First-principles data

| Formula | Case | Theory | Remark | Result |
|---|---|---|---|---|
| O-precovered Mo(110) (θ = 0.5 ML, threefold hollows, 2×1 structure) | reaction HfCl4 → HfCl3* + Cl*, lateral cell area 1.12 nm², under 10 Pa of gas | transition-state theory on optB88-vdW//r2SCAN+rVV10 | r2SCAN+rVV10 missed its lab check on sticking probabilities; an upper limit; no saddle was found | log10 of the probability of reaction per gas-surface collision at 250 °C 0.0 |
| bare ruthenium(0001) | reaction MoO2Cl2 → MoOCl2* + O* at a full inhibitor layer of ethanol (bound by EtOH → C2H5O* + ½ H2; 5.7 per nm²), less one molecule per cell,, lateral cell area 1.57 nm², under 10 Pa of gas | transition-state theory on optB88-vdW//r2SCAN+rVV10 | not checked against measurements; from a constrained structure, not a true saddle; the inhibitors move aside, over an unknown barrier; the rate leaves out the wait in a deeper state, so may be far too fast; the top may be a constrained point on the way into the layer; with estimated vibrations | log10 of the probability of reaction per gas-surface collision at 400 °C -0.4 |
| a-Si₃N₄ with an areal density of 4.3 per nm² for NH₂ and 4.3 per nm² for NH | reaction [C5H7O2]* + Ru(PhEt)(Et-chd) → [C5H7O2]Ru(PhEt)* + Et-chd (Ru(PhEt)(Et-chd) = (1-ethyl-1,4-cyclohexadiene)(ethylbenzene)ruthenium) at a full inhibitor layer of acetylacetone (enol) (bound by Hacac + NH2* → C5H7O2* + NH3; 3.4 per nm²), less one molecule per cell,, lateral cell area 1.16 nm², under 10 Pa of gas | transition-state theory on optB88-vdW//r2SCAN+rVV10 | not checked against measurements; its edge-sharing tetrahedra may be unusually reactive; no saddle was found; one patch of a glass that a learned potential made; the products lie above the transition state; the slab has a lower form; with estimated vibrations | log10 of the probability of reaction per gas-surface collision at 250 °C -18.8 |
| the gas-phase silylation Ti(N(CH3)2)3Cp + SiH4 → Ti(N(CH3)2)2(SiH3)Cp + HN(CH3)2 | - | transition-state theory with Eckart tunneling on ωB97M-V//ωB97X-D3(BJ) | not checked against measurements | log10 of the reaction efficiency k/k_coll at 100 °C in the high-pressure limit -22.0; log10 of the reaction efficiency k/k_coll at 200 °C in the high-pressure limit -18.3; log10 of the reaction efficiency k/k_coll at 300 °C in the high-pressure limit -15.8; log10 of the reaction efficiency k/k_coll at 400 °C in the high-pressure limit -14.1 |